| compound | case | functional | remark | equilibrium charge state for any Fermi level position in the Si gap [e] |
|---|---|---|---|---|
| normal Si-Si bond near the interface between Si(001) and SiO2 | z = 0.2 Å into a-SiO2 (z = 0 at interface 2), bonding neighbors: 1 O, 3 Si | TASK | one site in one model; shallow levels aren't counted | 0.00 |
| an O vacancy near the interface of HfSiO4 on Si(001) | 5.7 Å into the amorphous HfSiO4 from interface 2, the lower (001) face of Si against HfSiO4, at a site bonded to 2 Si | TASK | one site in one model; shallow levels aren't counted | 0.00 |
| N-vacancy defect near the interface between Si4O5N2 and Si(001) | 3.7 Å from interface 2 in a-Si4O5N2, coordinated by 3 Si | hybrid DFT (HSE06) | one site in one model; shallow levels aren't counted; the defect moves or rebonds away from this site | 1 |
| an N dangling bond (backed by two Si) near the interface of Si3N4 on Si(001) | 1.4 Å into the amorphous Si3N4 from interface 2 | DFT (r2SCAN) | one site in one model; shallow levels aren't counted | -1 |
| dangling bond on a silicon atom with two nitrogen and one oxygen nearest neighbors, in the vicinity of the Si2N2O/Si(001) interface | within non-crystalline Si2N2O, 3.5 Å from interface no. 1 | HISS | one site in one model; shallow levels aren't counted | 0.00 |
| threefold-coordinated Si site (two Si neighbors, one O neighbor) with Cl added to its dangling bond near the HfO2/Si(001) boundary | 0.5 Å into the silicon from its upper (001) interface with HfO2 (interface 1) | hybrid DFT (HSE06) | one site in one model; shallow levels aren't counted; a lower structure may be missing; the passivant also bonds to other atoms | 0.00 |
| O vacancy near the interface of Hf0.5Zr0.5O2 on SiO2 on Si(001) | 0.1 Å into the amorphous Hf0.5Zr0.5O2 from interface 3, the second interface of SiO2 with Hf0.5Zr0.5O2, at a site bonded to 1 Si + 1 Zr | HISS | one site in one model; shallow levels aren't counted | 0.00 |